Simulation summary

PBEsol gives Pb4SbAsBr2 (I-4m2) (+1.5% equibiaxial strain in (001)) an energy relative to the unstrained cell of 4.177 meV/atom and a mean in-plane stress, positive in tension of 1.471 GPa. rigid-ion Morse (force field) gives Zr4Sr3BaO12 (P-42m) (-0.5% equibiaxial strain in (001)) an energy relative to the unstrained cell of 0.727 meV/atom and a mean in-plane stress, positive in tension of -1.641 GPa. SevenNet-0 (machine-learned potential) gives AlZn3ScO6 (R3m) (-2.25% (11-20) biaxial strain, out-of-plane dimension fixed) an energy relative to the unstrained cell of 13.28 meV/atom and a mean in-plane stress, positive in tension of -8.482 GPa. r2SCAN gives Co4SrBaP8 (P4/mmm) (+3% (001) biaxial strain, out-of-plane dimension fixed) (remark: doubtful) an energy relative to the unstrained cell of 23.25 meV/atom. PET-OMat-S (machine-learned potential) predicts that MnSn2 (manganese distannide) (I4/mcm) (-1.2% equibiaxial strain in (110)) has an energy relative to the unstrained cell of 3.853 meV/atom and a mean in-plane stress, positive in tension of -2.813 GPa. PET-OMAD-S (machine-learned potential) predicts that GaIn3P3Sb (Cm) (uniaxially strained by +1.5% along [010]) has an energy relative to the unstrained cell of 1.107 meV/atom and a uniaxial stress, positive in tension of 0.966 GPa. CHGNet 0.3.0 (machine-learned potential) predicts that a two-dimensional crystal of ZrSiTe (zirconium silicon telluride) (uniaxial ε = +2% along the shortest lattice translation) has an energy relative to the unstrained cell of 3.811 meV/atom and a uniaxial stress, positive in tension of 2.207 N/m. r²SCAN+SOC predicts that CuAg3Se2 (R32) (-1.5% (11-20) biaxial strain, out-of-plane dimension fixed) has an energy relative to the unstrained cell of 4.720 meV/atom and a mean in-plane stress, positive in tension of -2.492 GPa.